DFT results

| Compound | Symmetry | System | Theory | Remark | Result |
|---|---|---|---|---|---|
| gaseous HfCpBr | - | name: bromo(cyclopentadienyl)hafnium | CCSD(T)//ωB97X-D3(BJ) | not checked against measurements; a ground state's spin is unsure | first vertical ionization energy 6.69 eV; adiabatic ionisation energy 6.52 eV; vertical first electron affinity 0.79 eV; adiabatic electron affinity (AEA) 0.84 eV |
| InGaZnO4 in the amorphous phase | - | In atom (bonded to 5 O; to 6 O without the defect; 2.51 Å from the defect) at an O vacancy holding one H (charge +1; as H on metal; the missing O was bonded to 1 In and 3 Ga; nearest metals Ga at 2.0 Å, Ga at 2.3 Å, Ga at 2.4 Å, In at 2.5 Å and Ga at 3.7 Å) | HSE06 on r2SCAN geometries | such values missed their lab check, which had only other elements; a learned potential made the glass | ¹¹⁵In quadrupole coupling C_Q (eQV_zz/h) 199 MHz |
| amorphous SiO2 with an areal OH density of 4.1 groups/nm² | - | reaction O-H* + SiMe3(NEt2) → O-SiMe2(NEt2)* + CH4 (first ligand exchange), 1.45 nm² supercell | RPBE//r2SCAN+rVV10 | r2SCAN+rVV10 missed its lab check on barriers; one patch of a glass that a learned potential made | activation energy with respect to the adsorbed reactant 1.61 eV; saddle-point energy relative to the separated reactants 1.70 eV; Eb,rev referenced to the adsorbed products 2.71 eV; overall barrier height, largest energy difference between any state and a later, higher one, counting desorption 1.70 eV |
| HfCp2Me2 adsorbed on hydroxylated anatase TiO2(001), with 4.7 terminal OH per nm² | - | associative (non-dissociative) adsorption at 0.78 nm⁻² | r2SCAN+rVV10 | the real surface's reconstruction is left out | net Bader charge of the adsorbate 0.04 e; vacuum energy level shift on adsorption -0.07 eV |
| clean (100)-oriented TiN surface | - | acetone adsorbed, surface cell area 1.16 nm² | RPBE//r2SCAN+rVV10 | not checked against measurements | adsorption energy for molecular (undissociated) adsorption, negative if favorable 0.01 eV |
| unmodified WO3(001) in the monoclinic phase | - | ordered monolayer of the carboxylic acid C12H24O3 (R-COOH → RCOO* + H*, R = 11-hydroxyundecyl, H* on a surface anion), packing density 1.84 molecules/nm², 1 per supercell | BEEF-vdW on rev-vdW-DF2 geometries | this kind of calculation missed its lab check; such changes were mostly too negative; protons moved, so the layer isn't quite the equation's product | change in work function after coating, taken as the vacuum-level step with band bending neglected -1.25 eV |
| 4H-carborundum | - | oxygen-for-carbon substitution, 4H polytype, charge +2, on the C site with 4 Si at 1.88 to 1.90 Å, atom: Si with 3 C at 1.84 Å and 1 O at 2.00 Å, 2.0 Å from the defect | r2SCAN ΔSCF | such values missed their lab check; the frozen core may make Si's shifts 10 to 20% too large | Si 2p core-level shift relative to the same site in the perfect crystal 1.84 eV; Si 2p core-level shift with respect to the site-averaged pristine bulk value 1.82 eV; Si 2p BE shift due to initial-state effects, relative to the same lattice site in the pristine bulk 1.80 eV; ΔEB(Si 2p) due to final-state effects (vs. the same site in the pristine host) 0.04 eV |
| MeOH adsorbed on bare hexagonal La2O3(0001) | - | associative (non-dissociative) adsorption at 0.83 nm⁻² | HSE06-D3//r2SCAN+rVV10 | at best metastable, as a reacted form is lower in r2SCAN+rVV10 | binding energy to the surface (negative if bound) -0.84 eV |
| bare Ru(0001) surface | - | reaction Ru(tmm)(CO)3 → Ru(tmm)(CO)2* + CO* (Ru(tmm)(CO)3 = tricarbonyl(trimethylenemethane)ruthenium) at a full inhibitor layer of methanesulfonic acid (bound by MeSO3H → CH3SO3* + ½ H2; 5.7 per nm²), at a gas pressure of 10 Pa, in a 1.57 nm² simulation cell | transition-state theory on r2SCAN+rVV10 | not checked against measurements; a structure isn't fully relaxed; an inhibitor lifts off the surface, over an unknown barrier; from a constrained structure, not a true saddle; includes a rearrangement of the surface; the inhibitors move aside, over an unknown barrier; with estimated vibrations | log10 A (s⁻¹), reaction from the adsorbed state, 250 °C 12.5; log10 of the forward rate constant from the adsorbed state (s⁻¹) at 250 °C -34.1 |
| Cl substituting for Ni at the metastable form of the coincidence interface of NiAl(110) with N-terminated wurtzite AlN(000-1) | - | 0.93 nm² of interface per solute atom, surface cell ratio 8:11, relative rotation 12.4°, residual AlN strain 3.7% / -2.7% | GGA-PBEsol | not checked against measurements; an idealized interface, with no sites tried inside the AlN; the clean interface may be only metastable; the solute relaxes over 1 Å off that site | min E_seg vs. substitutional solute in bulk NiAl (E_seg < 0: segregation favored) -3.03 eV |
| clean (001) face of HfO2 in the monoclinic phase | - | reacted SiH4 (split into SiH3 (on Hf and O) and H (on Hf)), at a coverage of 0.95/nm² | r2SCAN on r2SCAN+rVV10 geometries | the surface is metastable, as it has a lower form; other products may be lower | adsorption-induced vacuum level shift ΔE_vac (relative to the surface without adsorbate) -0.18 eV |
| the product complex of the gas-phase reaction Al(CH3CH(CH3)O)(CH3)2 + HOSiH2OSiH2OH → Al(OSiH2OSiH2OH)(CH3)2 + CH3CH(CH3)OH | - | singlet; second reactant: a molecular model of a pair of neighbouring silanols; surface modeled: silica | ωB97X-D3(BJ) | - | d(H–O) for the bond formed by the reaction 0.99 Å; Mayer bond order of the H–O bond formed in the reaction 0.87 |
| amorphous In-Ga-Zn oxide (In:Ga:Zn = 1:3:2) | - | Ga atom (bonded to 4 O; 3.49 Å from the defect) at interstitial H (charge -1; as H on metal; nearest metals Zn at 1.7 Å, In at 1.8 Å, Ga at 2.8 Å, In at 3.2 Å and Zn at 3.2 Å) | r²SCAN | such values missed their lab check; a learned potential made the glass; the structure isn't a minimum in HSE06; usually not the lowest form at this charge | C_Q(⁷¹Ga) 19.6 MHz; asymmetry parameter η of the electric field gradient tensor 0.81 |
| ferroelectric orthorhombic zirconium(IV) oxide | - | interstitial gold atom | HSE | the guest may have taken a host atom's site | Au–O nearest-neighbour bond length for charge -1 2.35 Å |
| As substitution for Si at the (131) TB of C54 TiSi2 | - | one solute per 0.73 nm² of boundary, lattice parameters ordered a < b < c | GGA-PBEsol | not checked against measurements | min E_seg vs. substitutional solute in bulk TiSi2 (E_seg < 0: segregation favored) -0.03 eV |
| amorphous In-Ga-Zn-O (In:Ga:Zn = 3:1:1) | - | O atom (bonded to 3 In and 1 Ga; to 2 In and 1 Ga without the defect; 3.31 Å from the defect) at an O vacancy holding two H (charge +2; as one H on metal and a hydroxyl; the missing O was bonded to 3 In and 1 Ga; nearest metals Ga at 1.7 Å, In at 2.3 Å, In at 2.6 Å, In at 2.9 Å and In at 3.3 Å) | LAK on r2SCAN geometries | such values missed their lab check; a learned potential made the glass | C_Q(¹⁷O) 2.85 MHz |
| free pair of neutral nitrogen and krypton atoms | - | lowest-energy state found, zero impact parameter, as a function of c.m. collision energy | scalar-relativistic PBE0 | not checked against measurements | minimum interatomic separation R_min in a collision at 1000 eV 0.404 Å; minimum interatomic separation R_min in a collision at 3000 eV 0.2562 Å |
| surface reaction SiHF2* → SiHF* + F* on the Si-terminated IrSi(011) surface (axes b < a < c) | - | - | harmonic transition-state theory on rev-vdW-DF2 | this method missed its lab check on barriers; the saddle has no imaginary mode on a rigid slab; the barrier may be far too high, as the path may not begin at the reactant's lowest pose | log10(kf/s⁻¹) at 200 °C 8.8; log10(kf/s⁻¹) at 300 °C 9.5; log10(kf/s⁻¹) at 400 °C 9.9; log10 of the backward rate constant in site⁻¹ s⁻¹ at 300 °C and unit coverages 7.4 |
| tetragonal moly disilicide | I4/mmm, #139 | freestanding 0.39 nm thick membrane with (001) surface orientation, made, 3 atomic layers, Si termination top and bottom, bulk-truncated d12(Si–Mo) = 1.29 Å | r²SCAN | this method missed its lab check on elements' work functions; the relaxation wasn't fully converged; magnetic here, unlike the bulk, perhaps spuriously | WF 4.53 eV |
| MoO2(acac) adsorbed on Mo(321) | - | acac: acetylacetonate | optB88-vdW//rev-vdW-DF2 | the same calculation in rev-vdW-DF2 missed its lab check | ΔEf [Mo(s), CH4(g), H2O(g), H2(g) reference] -0.88 eV |
| cubic wolfram | Im-3m, #229 | free-standing [111] nanowire (d = 0.86 nm), periodic cell containing 10 atoms | RPBE on rescaled r2SCAN geometries | - | DOS at EF 1.08 states/(eV atom) |
| gas-phase dissociative ionization e⁻ + Ga(EtCp)Me2 → Ga(EtCp)Me⁺ + CH3 + 2 e⁻ | - | - | ωB97M-V//ωB97X-D3(BJ) | not checked against measurements | thermochemical threshold at 0 K 8.30 eV |
| Si(OSiH3)2(CH3)-OSiH3 + H2O reaction (aqueous, HF-assisted, Si-O cleavage, low-k OSG cluster model) | - | extra explicit H2O: 3, etchant: 1 mol/L, pathway: direct, no adduct | r2SCAN-D4/SMD//B3LYP-D4 | this method missed its lab check | ΔG‡ at 25 °C (maximum rise in G from the reactants or any prior minimum) 93.8 kJ/mol; per-bond log10 TST rate (rate in s⁻¹) for 1 M etchant at T = 25 °C -3.6 |
| hexagonal Cu2LiSn | P63/mmc, #194 | r²SCAN geometry | HSE06 + Boltzmann transport with a constant mean free path | the same calculation in r2SCAN missed its lab check | apparent carrier density 1/(e·abs(⟨RH⟩)) at 295 K 2.53 ×10²² cm⁻³; Hall mobility μH at 295 K per nanometer of mean free path 1.84 cm² V⁻¹ s⁻¹ |